Computed values

Formula & Space group & System & Functional & Remark & Result \\
\hline
the reaction Al(dmap)* → Al* + dmap* on Al-terminated θ-CuAl2(001) precovered with 2.7 dmap per nm² & - & 1.83 nm² cell, dmap: 1-dimethylamino-2-propoxide & harmonic transition-state theory on rev-vdW-DF2 & this method missed its lab check on clean surfaces' barriers; the surface itself rearranges; the layer rearranges into a higher form than its reference, and a lower one may exist; the search may have missed a lower arrangement of the layer; only an estimate, as no saddle converged; may be too fast, as any rise to the separated fragments isn't counted & log10 k_fwd (s⁻¹) at 200 °C 1.0; log10 k_fwd (s⁻¹) at 300 °C 2.6; log10 k_fwd (s⁻¹) at 400 °C 3.7 \\
4H-silicon carbide & - & pair made of a vanadium-for-Si substitution and H in an interstitial position, 4H polytype, charge 0, spin 1, on the quasi-cubic site of Si, about Cs symmetry, nucleus: H with 1 C at 1.11 Å and 1 V at 1.74 Å, part of the defect, 1.74 Å from the atom with the most spin & HSE06 & - & isotropic component of the ¹H hyperfine tensor -6.12 MHz; ¹H anisotropic hyperfine constant b (A∥ = a + 2b) 15.0 MHz; local spin population from Voronoi analysis 0.082 electrons; integrated s spin density inside the atomic PAW sphere -0.002 electrons; p-projected spin magnetization within the atom's PAW sphere 0.003 electrons \\
sphalerite (zinc(II) sulfide) & - & V_Zn, charge -2, atom: S with 3 Zn at 2.26 Å, 2.2 Å from the defect & PBEsol ΔSCF on r2SCAN geometries & such values missed their lab check, which had only other elements & S 2p core-electron binding energy shift (ΔCEBE) relative to the pristine lattice -1.51 eV \\
short-circuited TiN(111)/Pca2_1-HfO2(001)/TiN(111) heterostructure with each electrode terminated by its Ti plane & - & 8 cation planes thick, rock-salt TiN strained to fit the film, abrupt single-domain model, polarization counted from cubic fluorite, with 1/2 O removed and 1/2 N added for each outermost cation at its top interface, polarized away from the top interface & r2SCAN+rVV10 & not checked against measurements & electric field across the film thickness (negative when opposing the polarisation) -1.5 MV/cm \\
the aqueous cleavage of the Si-Si bond of Si(OH)3-SiH2CH3 (a cluster model of carbon-doped silicon) by F⁻ & - & 3 further explicit waters, etchant at 1 mol/L, associative path & ωB97M-V/SMD//B3LYP-D4 & this method missed its lab check; the change with temperature is unreliable & activation free energy at 80 °C (largest rise from the reactants or any earlier minimum) 85.5 kJ mol⁻¹; common logarithm of the transition-state theory (TST) rate per bond per second in 1 molar etchant at 80 °C 0.2 \\
sinoite (disilicon dinitride oxide) & - & F_O–P_Si complex, charge -1, spin 1/2, about C1 symmetry, nucleus: O with 2 Si at 1.59 to 1.62 Å, 2.84 Å from the atom with the most spin & HSE06 & this charge is never the stable one & isotropic hyperfine interaction with the oxygen-17 nucleus -26.7 MHz; ¹⁷O dipolar hyperfine coupling T (A∥ = a_iso + 2T) -6.18 MHz; nuclear quadrupole coupling constant of ¹⁷O -5.39 MHz; η 0.40; local spin population from Voronoi analysis 0.048 electrons; integrated s spin density inside the atomic PAW sphere 0.003 electrons \\
hydroxylated (-111) surface of monoclinic HfO2 with 2.3 terminal OH/nm² and 2.3 bridging OH/nm² & - & band of the twist of CH2 bonded to C and Si (mixed with the rock of CH3 bonded to C; the lower in wavenumber of 2 such; one mode per cell) at the reacting site after the step O-H* + Si(nPr)Cl3 → O-Si(nPr)Cl2* + HCl, cell area 1.3 nm² & PBEsol & such values missed their lab check in r2SCAN+rVV10; the product may have lower forms & wave number (harmonic) 975 1/cm \\
alpha-quartz silicon dioxide & - & F_i, μ_tot(q = 0) = 1 μB, μ_tot(q = -1) = 0 μB & HSE06 & - & (1-/0) acceptor level above the valence band 2.06 eV; (1-/0) acceptor level below the conduction band 5.77 eV \\
strontium and tungsten co-doped Hf0.5Zr0.5O2, monoclinic P21/c polymorph, 6.25% and 6.25% of cation sites respectively & - & zero pressure, one Hf14Zr14Sr2W2O64 SQS & PBEsol & - & mean static relative permittivity at constant strain 21.5; smallest principal value of εr^S (static) 17.5; middle eigenvalue of the static dielectric tensor at fixed strain 22.6; highest principal static k value at fixed strain 24.5 \\
reaction Rh(C2H4)2(acac)* → Rh(C2H4)2* + acac* on Rh(111) precovered with 7.6 CO per nm² & - & 1.57 nm² cell, acac: acetylacetonate & optB88-vdW//rev-vdW-DF2 & the same calculation in rev-vdW-DF2 missed its lab check on clean surfaces' barriers; the barrier may be far too high, as the path may not begin at the reactant's lowest pose; DFT didn't follow the whole path & reaction barrier measured from the adsorbed reactant 1.08 eV; TS energy vs. gas-phase reactant -0.78 eV; ΔEa,app (covered − clean), with gas-phase reference states 1.25 eV \\
α-aluminium oxide & R-3c & C_O–Ge_Al complex, charge +1, spin 1, about C1 symmetry, nucleus: Al with 5 O at 1.82 to 2.04 Å and 1 C at 2.11 Å, 2.11 Å from the atom with the most spin & PBEsol on HSE06 geometries & the isotropic part lacks core polarization & isotropic component of the aluminum-27 hyperfine interaction 18.8 MHz; ²⁷Al anisotropic hyperfine constant b (A∥ = a + 2b) 4.13 MHz \\
gas-phase activation of CH4 by Ir(acac) to give the oxidative addition product IrH(acac)(CH3) & - & acac: acetylacetonate & PW6B95-D3(BJ)//ωB97X-D3(BJ) & the same calculation in ωB97M-V missed its lab check on activation energies & H(TS) − ΣH(isolated starting reactants) at 298 K for step 2 of 2 on the singlet path -73.1 kJ mol⁻¹ \\
periclase (magnesia) & - & Ti_Mg–V_Mg complex, ground-state configuration in each charge state & HSE06 & not checked against measurements & relaxation volume (charge state -1, electron reservoir at the VBM) 3.2 Å³; V_rel (q = -1, EF = CBM) -7.2 Å³ \\
monoclinic HfO2(001) sandwiched between TaN(001) electrodes & - & N atom (bonded to 1 Al at 1.86 Å and 3 Ta at 2.11 to 2.34 Å; bonded to the added Al; in the electrode's outer plane) at Al on Ta's site (0.3 Å outside the electrode's outer plane) in a stack & LAK ΔSCF on r2SCAN geometries & atoms' shifts narrowly missed their lab check; one small model of the interface; the stack has a lower, rebuilt form; includes a wider rearrangement of the stack & defect-induced shift in the N 1s binding energy of the same atom -0.70 eV \\
the gas-phase abstraction Rh(EtCp)(CO)2 + H → Rh(cyclo[C(CHCH3)CHCHCHCH])(CO)2 + H2 & - & - & ωB97X-D3(BJ) & - & 298 K reaction entropy at 1 bar 26.1 J/(mol K); ZPE contribution to the enthalpy of reaction -11.5 kJ mol⁻¹ \\
reaction Co(tmeda)Cl2(g) → Co(s) + 5/2 C(s) + N2(g) + 7/2 CH4(g) + 2 HCl(g) & - & tmeda: tetramethylethylenediamine & r2SCAN+rVV10//rev-vdW-DF2 & this method missed its lab check, putting depositions too far uphill & reaction energy from total electronic energies -0.12 eV; Gibbs free energy change at 200 °C for gaseous reactants and products each at 1 bar -4.40 eV; Gibbs free energy change at 300 °C for gaseous reactants and products each at 1 bar -5.16 eV; Gibbs free energy change at 400 °C for gaseous reactants and products each at 1 bar -5.92 eV \\
a-CaMgSi2O6 & - & reaction Ca-O + H2 → Ca-H + H-O of one molecule with one Ca-O bond, typical Ca–O bond of 2.33 Å, with 8 O around the attacked Ca and 1 Si, 1 Mg and 2 Ca on the leaving O, at angles of 84°, 91° and 140° to the bond & r2SCAN+rVV10 & this method missed its lab check on reaction energies; a learned potential made the glass; other bonds change too; the search is unsure in glasses with a metal & ΔG of reaction at 25 °C, 1 bar per gas 2.47 eV; ΔG of reaction at 400 °C, 1 bar per gas 2.97 eV; ΔG of reaction at 900 °C, 1 bar per gas 3.66 eV \\
carbon in place of silicon close to where SiO2 meets the polar surfaces of the 4H polytype of SiC & - & d = 1.4 Å into 4H-SiC, interface 2: SiO2/C-face 4H-SiC(000-1) & TASK & one site in one model; one charge is only metastable; includes a wider rearrangement of the stack; the same calculation in HSE06 missed its lab check & ε(0/-2) − E_VBM, 4H-SiC 3.14 eV; ε(-1/-2) − E_VBM, 4H-SiC 3.08 eV \\
Ir(111)-(2×2)-O (θ = 1/4, fcc sites) & - & N atom (bonded to 2 C and Ta; N-C 1.40 to 1.46 Å, N-Ta 2.07 Å; one of 3 alike) of intact adsorbed Ta(NMe2)5, 0.98 nm⁻² coverage & r2SCAN ΔSCF on r2SCAN+rVV10 geometries & not checked against measurements; at best metastable, as a reacted form is lower & core-level N 1s binding-energy shift (relative to N bonded to 2 C and Ta in gaseous Ta(NMe2)5, a mean over 3 such atoms, after adding the adsorbate-free surface's work function) 0.49 eV; initial-state part of the N 1s shift (relative to N bonded to 2 C and Ta in gaseous Ta(NMe2)5, a mean over 3 such atoms, after adding the adsorbate-free surface's work function) 2.41 eV; final-state (screening) part of the N 1s shift (relative to N bonded to 2 C and Ta in gaseous Ta(NMe2)5, a mean over 3 such atoms, after adding the adsorbate-free surface's work function) -1.92 eV \\
surface reaction SiBr2CH3_ads → SiBrCH3_ads + Br_ads on C54-type TiSi2(131) terminated by both Si and Ti atoms (axis convention a < b < c) & - & - & r2SCAN+rVV10//rev-vdW-DF2 & the same calculation in rev-vdW-DF2 missed its lab check & reaction barrier measured from the adsorbed reactant 0.04 eV \\
the gas-phase reaction HfCl4 + Si(NH2)(OSiH3)3 → Hf(NH2)Cl3 + SiCl(OSiH3)3 & - & second reactant: a molecular model of an amino group on oxide; surface modeled: silicon oxynitride & ωB97M-V//ωB97X-D3(BJ) & not checked against measurements; the pair has a much lower bound form, so the molecule may stay on the site instead & Gibbs free energy change for the reaction at 100 °C and 1 bar 31.0 kJ mol⁻¹; Gibbs free energy change for the reaction at 200 °C and 1 bar 27.8 kJ mol⁻¹; Gibbs free energy change for the reaction at 300 °C and 1 bar 24.6 kJ mol⁻¹; Gibbs free energy change for the reaction at 400 °C and 1 bar 21.4 kJ mol⁻¹ \\
boron nitride (BN) & F-43m & O_N–S_N complex, charge 0, atom: B with 2 N at 1.51 Å, 1 B at 1.68 Å and 1 S at 1.92 Å, 1.9 Å from the defect & r2SCAN ΔSCF & such values missed their lab check, which had only other elements & B 1s core-electron binding energy shift (ΔCEBE) relative to the pristine lattice -1.83 eV; initial-state term of ΔEB(B 1s) (defective minus perfect crystal) -1.43 eV; final-state term of the B 1s CLS (referenced to the defect-free bulk) -0.40 eV \\
amorphous In-Ga oxide (In:Ga = 1:2) & - & O atom (bonded to 3 Ga; 3.05 Å from the defect) at an O vacancy (charge 0; the missing O was bonded to 1 In and 2 Ga; nearest metals Ga at 1.2 Å, In at 2.2 Å, Ga at 2.6 Å, Ga at 2.8 Å and Ga at 3.5 Å) & HSE06 on r2SCAN geometries & such values missed their lab check; a learned potential made the glass & ¹⁷O quadrupolar coupling constant C_Q 5.85 MHz \\
the gas-phase ligand exchange MoO(CH3)2Cl2 + Al(CH3)3 → MoO(CH3)3Cl + Al(CH3)2Cl & - & - & PBE0-D3(BJ)//ωB97X-D3(BJ) & not checked against measurements & ΔH_rxn at 298 K -53.8 kJ mol⁻¹ \\
Si3Ge (P-4m2) with V on 2.08% of the Si sites (7.5×10²⁰ cm⁻³) & - & ordered alloy, periodic array of neutral dopants, site beside 2 Si and 2 Ge, at the undoped r2SCAN lattice, site symmetry mm2 & r2SCAN & not checked against measurements; another form is close in energy, and other methods may prefer it & mean linear eigenstrain of the cell 0.128 %; Δc/c upon cell relaxation 0.331 %; stress-free strain perpendicular to c 0.027 %; ratio of linear lattice strain to dopant concentration, ε/N 1.70 Å³; calculated band gap change due to dopant-induced lattice strain alone -0.007 eV \\
monoclinic zirconium oxide & - & Au_Zr, μ_tot(q = -1) = 0 μB, μ_tot(q = -2) = 1 μB & HSE06 & - & mass-weighted atomic displacement between the relaxed -1 and -2 charge states 2.26 amu^½ Å; max. atomic displacement, -1/-2 0.17 Å \\
gallium zinc oxide (amorphous, 1 Ga per 2 Zn) & - & Zn atom (bonded to 5 O; 3.54 Å from the defect) at interstitial H (charge -1; as H on metal; nearest metals Zn at 1.6 Å, Zn at 1.7 Å, Zn at 2.3 Å, Zn at 2.5 Å and Ga at 2.9 Å) & LAK on r2SCAN geometries & such values missed their lab check; a learned potential made the glass; usually not the lowest form at this charge & C_Q(⁶⁷Zn) -21.8 MHz \\
amorphous InGaZnO4 with a low mass density of 5.24 g cm⁻³ & - & O atom (bonded to 1 Ga and 3 Zn; 3.20 Å from the defect) at an O vacancy with one H 3.7 Å away (charge -1; as H on metal; the missing O was bonded to 1 In and 2 Zn; the metals nearest to the vacant site are In at 1.7 Å, Zn at 1.8 Å, Zn at 1.9 Å, Zn at 2.5 Å and Zn at 3.2 Å) & LAK on r2SCAN geometries & such values missed their lab check; a learned potential made the glass; metals trap two of the electrons, and in HSE06 such forms are almost never as stable as charge +1 & ¹⁷O quadrupolar coupling constant C_Q -2.62 MHz \\
structurally distorted (100)-oriented cubic TaN with a bare surface & - & surface N atom (bonded to 5 Ta, and to In of the adsorbate; 0.6 Å below the adsorbate-free surface's top heavy atom) beside intact adsorbed InMe3, 0.65 nm⁻² coverage & r2SCAN ΔSCF on r2SCAN+rVV10 geometries & its lab check passed, but had no case like this; the thin slab distorts; the surface is metastable, as it has a lower form; the slab is probably too thin, so it may be 0.4 eV off; at best metastable, as a reacted form is lower & N 1s binding energy (referenced to the Fermi level, calibrated to one measured line) 397.57 eV; XPS chemical shift of N 1s from the substrate component -0.85 eV; N 1s BE shift from the substrate line (initial-state part only) -0.77 eV; final-state relaxation term in BE(N 1s) − BE(substrate N 1s) -0.08 eV \\
single oxygen vacancy co-decorated with H and F near the amorphous SiO2/amorphous InGaZnO4 heterointerface & - & d_int = 1.2 Å (in a-InGaZnO4, from interface #2) & TASK & one site in one model; the glass itself may hold the carrier; the same calculation in HSE06 missed its lab check & thermodynamic transition level ε(+2/0) relative to the valence band maximum of amorphous InGaZnO4 2.10 eV \\
w-aluminum nitride & - & Ge_Al–Hf_Al complex, charge -1, spin 1/2, about Cs symmetry, nucleus: N with 4 Al at 1.89 to 1.91 Å, 3.5 Å from the atom with the most spin, mean of 2 alike & PBEsol on HSE06 geometries & - & isotropic part of the nitrogen-14 hyperfine tensor 6.12 MHz; ¹⁴N anisotropic hyperfine constant b (A∥ = a + 2b) 0.51 MHz; ¹⁴N quadrupole coupling constant e²qQ/h 0.16 MHz; local spin population from Voronoi analysis 0.021 electrons \\
amorphous In-Zn oxide (In:Zn = 5:1) & - & O atom (bonded to 3 In and 1 Zn; 3.15 Å from the defect) at an O vacancy holding two H (charge 0; as two H on metals; the missing O was bonded to 3 In; nearest metals In at 2.0 Å, In at 2.3 Å, In at 2.5 Å, Zn at 2.9 Å and In at 3.4 Å) & HSE06 on r2SCAN geometries & such values missed their lab check; a learned potential made the glass; the sign means little, as η is near 1 & ¹⁷O quadrupolar coupling constant C_Q -3.13 MHz \\